- amorphous Al2O3 with 7.2 OH per nm², reaction [C6H6N]* + HfCl4 → Cl* + [C6H6N]HfCl3 at a full inhibitor layer of aniline (bound by aniline + OH* → C6H6N* + H2O; 4.5 per nm²), 1.11 nm² cell: optB88-vdW//r2SCAN+rVV10 (remark: not checked against measurements; from a constrained structure, not a true saddle; one patch of a glass that a learned potential made; the constraint may raise the top; the slab has a lower form; the true top may be higher) transition-state energy referenced to the reactants at infinite separation 1.84 eV, energy barrier with respect to the adsorbed state 2.30 eV
- pristine RuAl(110), Br atom (bonded to 2 Ru of the surface) of reacted TiBr4 (split into Br3Ti (on Al and Ru) and Br (on Ru)), coverage 1.00 per nm²: PBEsol ΔSCF on r2SCAN+rVV10 geometries (remark: its lab check passed, but had no case like this; other products may be lower) Br 3d5/2 binding energy (referenced to the Fermi level, calibrated to one measured line) 69.03 eV
- Si(CH3)2(OC(CH3)(CHC(CH3)(O))) on Ir(111): rev-vdW-DF2 (remark: this method missed its lab check) formation energy relative to CH4(g), H2O(g), SiH4(g) and H2(g) 2.49 eV
- oxygen-for-selenium substitution paired with a neighbouring selenium vacancy within the same selenium sublayer of free-standing 1L 2H-WSe2: rev-vdW-DF2 most stable charge state for EF at midgap 0.00 e
- amorphous InGaZnO_x (In/Ga/Zn molar ratio 4/2/3), In atom (bonded to 6 O; to 5 O without the defect; 2.98 Å from the defect) at interstitial H (charge +1; as a hydroxyl; nearest metals Zn at 2.3 Å, In at 2.6 Å, In at 2.6 Å, Zn at 2.6 Å and In at 3.0 Å): LAK on r2SCAN geometries (remark: such values missed their lab check, which had only other elements; a learned potential made the glass; the structure isn't a minimum in HSE06; includes a lasting rearrangement of the glass) ¹¹⁵In quadrupole coupling C_Q (eQV_zz/h) 311 MHz
- Al0.67Sc0.33N in the wurtzite structure with 2.08% C and 2.08% O anion substitution, stress-free, one quasi-random Al32Sc16CN46O cell: r2SCAN+rVV10 ECN of Al 4.0, mean Al bond length 1.907 angstrom, ECN of Sc 4.0, mean Sc bond length 2.080 angstrom, ECN of N 3.8, mean N bond length 1.945 angstrom
- substitutional Sb at a site 4.3 Å below the Rh(111) surface: BEEF-vdW on rescaled rev-vdW-DF2 geometries (remark: the same calculation in rev-vdW-DF2 missed its lab check on pure metals) substitutional impurity formation energy (μ_Sb set by gaseous SbH3 minus 3/2 H2, μ_Rh by bulk solid Rh) -1.78 eV
- the reaction CH3N(C)CH2CH2NC* → CH3N(C)CH2CHNC* + H* on Al/Co-terminated CoAl(110): RPBE//rev-vdW-DF2 reaction barrier measured from the adsorbed reactant 1.56 eV